orthorhombic Ca3AsN, N_i, optimal growth conditions for forming the defect
functional: r2SCAN with HSE06 band edges
remark: further charges may be stable
defect formation energy at mid-gap: 1.56 eV

barium tellurate (P21/c), (10-2) surface plane, outermost layer BaO, subsurface O, from the bulk band edges
functional: r²SCAN
ionization energy: 5.6 eV

ScRhIrSi2 (I-4m2), single Ir ↔ Rh site swap, charge: 0
functional: r²SCAN
site-exchange energy for two neighboring atoms: 0.03 eV

YCuTe2 (P3m1), Y_i
functional: r2SCAN+rVV10 with HSE06 band edges
remark: further charges may be stable
number of unpaired electrons in the +3 charge state: 0.00
number of unpaired electrons in the +2 charge state: 1
number of unpaired electrons in the +1 charge state: 0.00

Zr3Zn3C (Fd-3m), (111) surface, ending in 3 Zn over 3 Zr
functional: r²SCAN
electron work function: 4.0 eV

octalithium plumbate (R-3), Li_i, optimal growth conditions for forming the defect
functional: r2SCAN with HSE06 band edges
remark: further charges may be stable
defect formation energy at mid-gap: 0.80 eV

Nb2S3 (P21/m)
functional: r²SCAN
mean atomic volume: 18 Å3/atom

Zn2InGaO5 (P63/mmc), (10-10) surface, ending in Zn2O3 over In2Ga2O4, from the bulk band edges
functional: r²SCAN
ionization energy: 6.4 eV

HgZn2Te3 (Cc), Li_Hg
functional: DD-RSH-CAM
acceptor level (0/−) above E_v: 0.03 eV
acceptor level (0/−) below E_c: 1.76 eV

MgZn7O8 (Cm), (001) surface plane, outermost layer Zn2O2, subsurface Zn2O2 and Zn2O2, from the bulk band edges
functional: r²SCAN
ionization energy: 6.3 eV

La2CoIrO6 (P21/c), (11-3) surface, ending in O over 3 O
functional: r²SCAN
half the trace of the surface stress tensor (tensile positive): 2.0 N/m

Ta6S (C2/c), (100) surface, ending in Ta over Ta and TaS
functional: r²SCAN
specific surface energy: 2.2 J m-2